orthorhombic K4NaAgCl6 [Cmmm] by PBE (remark: doubtful: the cell and its end members may not have kept one structure) => formation energy referenced to the I4/mmm phases of K2NaCl3 and K2AgCl3 -1.071 meV per atom